DFT results

At the r²SCAN level, PdCrO2 (space group R-3m) shows a net magnetic moment μ of 0.00 μB per atom.
According to PBE0, tetragonal PbZrO₄ (space group I4₁/a) has a net magnetic moment μ of 0.00 μB per atom.
At the vdW-DF3-opt2 level, 1T-TiS₂ shows a net magnetic moment μ of 0.00 μB per atom.
At the r²SCAN level, orthorhombic MoIr₂ (space group Immm) shows a net magnetic moment μ of 0.00 μB per atom.
According to r2SCAN+rVV10, orthorhombic Sr₅Bi₂Sb₂ (space group Cmce) has a net magnetic moment μ of 0.00 μB per atom.
At the r²SCAN level, hexagonal Sc₂InO (space group P6₃/mmc) shows a net magnetic moment μ of 0.00 μB per atom.
According to r²SCAN, orthorhombic Ta₂Ni₃S₈ (space group Pbam) has a net magnetic moment μ of 0.00 μB per atom.
At the r²SCAN level, dolomite-type BaTi(BO₃)₂ shows a net magnetic moment μ of 0.00 μB per atom.
At the r2SCANh level, triclinic BaCa₃La₂Sb₂O₁₂ (space group P1) shows a net magnetic moment μ of 0.00 μB per atom.
According to r2SCAN+U, monoclinic HfVO₄ (space group C2/m) (remark: the magnetic order is undecided) has a net magnetic moment μ of 0.17 μB per atom.
According to r²SCAN, cubic ThRh₃C (space group Pm-3m) has a net magnetic moment μ of 0.00 μB per atom.
At the HSE06+D3 level, trigonal Ge₃TeSe₂ (space group P3m1) shows a net magnetic moment μ of 0.00 μB per atom.